PBEsol ΔSCF on HSE06 geometries predicts that an In atom (bonded to 6 O at 2.01 to 2.42 Å; 2.7 Å from the defect's centre; 2.6 Å into the amorphous InGa3Zn2O8 from the interface) at an O vacancy with added N (charge +5; 0.3 Å into the amorphous InGa3Zn2O8 from the interface) in a stack of a-HfO2-coated a-InGa3Zn2O8 (remark: atoms' shifts narrowly missed their lab check; one small model of the interface; includes a wider rearrangement of the stack; atoms move off their sites) has an In 3d core-level shift relative to the same atom in the defect-free structure of 0.84 eV, an In 3d initial-state shift referenced to the same atom without the defect of 0.78 eV and a final-state (screening) contribution to the In 3d binding energy shift relative to the same atom in the defect-free structure of 0.06 eV.

r2SCAN ΔSCF gives an In atom (neighbours O at 2.05, 2.05, 2.12, 2.16 and 2.31 Å; nearest metal Zn at 2.89 Å; 2.26 Å from the defect) at an O vacancy (charge +2; the missing O was bonded to 3 In and 1 Zn; nearest metals In at 2.3 Å, Zn at 2.4 Å, In at 2.7 Å, In at 2.8 Å and In at 3.0 Å) in amorphous indium-zinc oxide (2:1 In:Zn) (remark: not checked against measurements; a learned potential made the glass; includes a lasting rearrangement of the glass; without the cell's charged background, about 0.2 eV higher per unit of positive charge) an In 3d binding energy relative to the average for indium in the defect-free film of 0.33 eV.

LAK ΔSCF on r2SCAN geometries predicts that an In atom (neighbours O at 2.15, 2.18, 2.21, 2.23, 2.24 and 2.29 Å; nearest metal Zn at 3.14 Å; 2.35 Å from the defect) at interstitial H (charge +1; as a hydroxyl; nearest metals In at 2.4 Å, Zn at 2.5 Å, Zn at 2.6 Å, In at 2.6 Å and In at 2.6 Å) in amorphous oxide with a metal composition of In:Ga:Zn = 3:1:1 (remark: not checked against measurements; a learned potential made the glass; without the cell's charged background, about 0.2 eV higher per unit of positive charge) has an In 3d binding energy relative to the average for indium in the defect-free film of 0.30 eV.

LAK ΔSCF on r2SCAN geometries gives an In atom (neighbours O at 2.08, 2.11, 2.13, 2.31 and 2.41 Å; H at 1.94 Å; nearest metal In at 3.12 Å; 1.94 Å from the defect) at an O vacancy holding two H (charge +2; as one H on metal and a hydroxyl; the missing O was bonded to 3 In and 1 Ga; nearest metals In at 2.1 Å, In at 2.2 Å, Ga at 2.4 Å, In at 2.4 Å and Ga at 3.7 Å) in amorphous oxide with a metal composition of In:Ga:Zn = 3:2:1 (remark: not checked against measurements; a learned potential made the glass; without the cell's charged background, about 0.2 eV higher per unit of positive charge) an In 3d binding energy relative to the average for indium in the defect-free film of 0.14 eV.

r2SCAN ΔSCF predicts that an In atom (with a share of the trapped electrons; neighbours O at 2.18, 2.24 and 2.33 Å; nearest metal Zn at 3.04 Å; 1.95 Å from the defect) at an O vacancy holding one H (charge -1; as H on metal; the missing O was bonded to 3 In; nearest metals In at 1.9 Å, In at 2.2 Å, In at 2.2 Å, Zn at 3.5 Å and Zn at 3.5 Å) in amorphous oxide with a metal composition of In:Ga:Zn = 3:1:2 (remark: not checked against measurements; a learned potential made the glass; it may ionize in a larger cell; metals trap two of the electrons, and in HSE06 such forms are almost never as stable as charge +1; includes a lasting rearrangement of the glass; without the cell's charged background, about 0.2 eV higher per unit of positive charge) has an In 3d binding energy relative to the average for indium in the defect-free film of -0.82 eV.

LAK ΔSCF on r2SCAN geometries gives an In atom (with a share of the trapped electrons; neighbours O at 2.06, 2.13 and 2.15 Å; nearest metal In at 2.84 Å; 3.14 Å from the defect) at interstitial H (charge -1; as a hydroxyl; nearest metals Zn at 2.5 Å, Zn at 2.6 Å, In at 2.7 Å, In at 2.8 Å and In at 3.1 Å) in amorphous oxide with a metal composition of In:Ga:Zn = 1:3:6 (remark: not checked against measurements; a learned potential made the glass; metals trap two of the electrons, and in HSE06 such forms are almost never as stable as charge +1; without the cell's charged background, about 0.2 eV higher per unit of positive charge) an In 3d binding energy relative to the average for indium in the defect-free film of -0.18 eV.

HSE06 ΔSCF on r2SCAN geometries gives an In atom (with a share of the trapped electrons; neighbours O at 2.09, 2.10, 2.10 and 2.32 Å; nearest metal In at 3.02 Å; 2.13 Å from the defect) at an O vacancy holding one H (charge -1; as H on metal; the missing O was bonded to 2 In and 1 Ga; nearest metals In at 1.6 Å, In at 2.1 Å, Ga at 2.4 Å, Zn at 3.6 Å and In at 3.9 Å) in amorphous oxide with a metal composition of In:Ga:Zn = 10:1:1 (remark: not checked against measurements; a learned potential made the glass; it may ionize in a larger cell; metals trap two of the electrons, and in HSE06 such forms are almost never as stable as charge +1; without the cell's charged background, about 0.2 eV higher per unit of positive charge) an In 3d binding energy relative to the average for indium in the defect-free film of -0.29 eV.

LAK ΔSCF on r2SCAN geometries gives an In atom (neighbours O at 2.08, 2.12, 2.13, 2.17, 2.23 and 2.35 Å; nearest metal Ga at 2.90 Å; 2.51 Å from the defect) at interstitial H (charge +1; as a hydroxyl; nearest metals Ga at 2.4 Å, Ga at 2.5 Å, In at 2.5 Å, Ga at 2.7 Å and Ga at 3.3 Å) in amorphous indium-gallium oxide (1:5 In:Ga) (remark: not checked against measurements; a learned potential made the glass; without the cell's charged background, about 0.2 eV higher per unit of positive charge) an In 3d binding energy relative to the average for indium in the defect-free film of 0.02 eV.

HSE06 ΔSCF on r2SCAN geometries gives an In atom (with a share of the trapped electrons; neighbours O at 2.12 and 2.22 Å; nearest metal Ga at 3.09 Å; 2.48 Å from the defect) at an O vacancy holding one H (charge -1; as H on metal; the missing O was bonded to 2 In and 1 Ga; nearest metals Ga at 1.9 Å, In at 2.3 Å, In at 2.5 Å, In at 3.6 Å and Ga at 3.7 Å) in amorphous In-Ga oxide (In:Ga = 1:1) (remark: not checked against measurements; a learned potential made the glass; it may ionize in a larger cell; metals trap two of the electrons, and in HSE06 such forms are almost never as stable as charge +1; without the cell's charged background, about 0.2 eV higher per unit of positive charge) an In 3d binding energy relative to the average for indium in the defect-free film of -0.95 eV.

LAK ΔSCF on r2SCAN geometries gives the metal atom (of those within 4 Å) whose 1s level changes most at interstitial H (charge +1) in a-InGaZnO4 model prepared by cooling at 270 K/ps (remark: not checked against measurements; a learned potential made the glass; without the cell's charged background, about 0.2 eV higher per unit of positive charge; most sites include a lasting rearrangement of the glass) an average In 3d binding energy shift for 9 sites occupied by In, with respect to the In average in the defect-free film of 0.27 eV, a lower end of the range of In 3d binding-energy shifts ΔEb at 9 In sites (zero at the In mean of the film without defects) of -0.04 eV, an In 3d core-level shift (CLS) from the mean In 3d BE of the defect-free film, maximum across the 9 sites that are In of 0.75 eV and an In 3d XPS binding-energy shift from the element's average in the defect-free film (mean over the 4 sites 5-fold coordinated by O) of 0.39 eV.

LAK ΔSCF on r2SCAN geometries gives an In atom (with a share of the trapped electrons; neighbours O at 2.12, 2.14, 2.17 and 2.19 Å; nearest metal In at 3.05 Å; 2.12 Å from the defect) at an O vacancy (charge 0; the missing O was bonded to 2 In and 1 Zn; nearest metals In at 1.2 Å, In at 2.1 Å, Zn at 2.2 Å, Zn at 3.1 Å and In at 3.4 Å) in amorphous indium-zinc oxide (5:1 In:Zn) (remark: not checked against measurements; a learned potential made the glass) an In 3d binding energy relative to the average for indium in the defect-free film of -0.22 eV.

r2SCAN ΔSCF predicts that a metal with a share of the trapped electrons at interstitial H (charge -1; with two electrons trapped on metals) in amorphous indium-zinc oxide (1:1 In:Zn) (remark: not checked against measurements; a learned potential made the glass; without the cell's charged background, about 0.2 eV higher per unit of positive charge; most sites may ionize in a larger cell; some sites aren't minima in HSE06; most sites include a lasting rearrangement of the glass; most sites are probably less stable than at charge +1) has an average In 3d binding energy shift for 38 sites occupied by In, with respect to the In average in the defect-free film of -0.37 eV, a lower end of the range of In 3d binding-energy shifts ΔEb at 38 In sites (zero at the In mean of the film without defects) of -0.98 eV, an In 3d core-level shift (CLS) from the mean In 3d BE of the defect-free film, maximum across the 38 sites that are In of 0.06 eV, an In 3d XPS binding-energy shift from the element's average in the defect-free film (mean over the 12 sites 3-fold coordinated by O) of -0.41 eV, an In 3d XPS binding-energy shift from the element's average in the defect-free film (mean over the 19 sites 4-fold coordinated by O) of -0.35 eV and an In 3d XPS binding-energy shift from the element's average in the defect-free film (mean over the 7 sites 5-fold coordinated by O) of -0.34 eV.

HSE06 ΔSCF on r2SCAN geometries gives an In atom (neighbours O at 2.10, 2.11, 2.12 and 2.16 Å; H at 1.99 Å; nearest metal In at 3.09 Å; 1.99 Å from the defect) at an O vacancy holding two H (charge 0; as two H on metals; the missing O was bonded to 4 In; nearest metals In at 2.0 Å, In at 2.2 Å, In at 2.3 Å, In at 2.4 Å and In at 3.3 Å) in In2O3 in the amorphous phase (remark: not checked against measurements; a learned potential made the glass) an In 3d binding energy relative to the average for indium in the defect-free film of 0.29 eV.

LAK ΔSCF on r2SCAN geometries predicts that an In atom (with a share of the trapped electrons; neighbours O at 2.17, 2.24, 2.27, 2.28 and 2.42 Å; nearest metal Zn at 2.87 Å; 4.22 Å from the defect) at interstitial H (charge -1; as a hydroxyl; nearest metals Zn at 2.3 Å, Zn at 2.4 Å, Ga at 2.7 Å, Zn at 2.9 Å and Ga at 3.0 Å) in amorphous oxide with a metal composition of In:Ga:Zn = 2:1:3 (remark: not checked against measurements; a learned potential made the glass; it may ionize in a larger cell; metals trap two of the electrons, and in HSE06 such forms are almost never as stable as charge +1; without the cell's charged background, about 0.2 eV higher per unit of positive charge) has an In 3d binding energy relative to the average for indium in the defect-free film of -0.71 eV.

PBEsol ΔSCF on HSE06 geometries gives an In atom (bonded to 3 O at 2.15 to 2.45 Å; 1.6 Å from the defect's centre; 0.5 Å into the amorphous In3GaZn2O8 from the interface) at an O vacancy (charge 0; 0.7 Å into the amorphous In3GaZn2O8 from the interface) in a stack of amorphous HfO2 on amorphous In3GaZn2O8 (remark: atoms' shifts narrowly missed their lab check; one small model of the interface) an In 3d core-level shift with respect to the mean binding energy in the interior of a-In3GaZn2O8 without the defect of -0.15 eV, an initial-state contribution to the In 3d core-level shift relative to the mean line position inside defect-free amorphous In3GaZn2O8 of 0.29 eV and a final-state contribution to the In 3d core-level shift relative to the mean line inside defect-free amorphous In3GaZn2O8 of -0.44 eV.

HSE06 ΔSCF on r2SCAN geometries predicts that an In atom (with a share of the trapped electrons; neighbours O at 2.22, 2.26, 2.32 and 2.35 Å; nearest metal Zn at 2.97 Å; 1.72 Å from the defect) at an O vacancy (charge 0; the missing O was bonded to 3 In and 1 Zn; nearest metals In at 1.7 Å, Zn at 1.8 Å, In at 2.1 Å, In at 2.6 Å and Zn at 3.5 Å) in amorphous oxide with a metal composition of In:Ga:Zn = 2:1:2 (remark: not checked against measurements; a learned potential made the glass) has an In 3d binding energy relative to the average for indium in the defect-free film of -0.12 eV.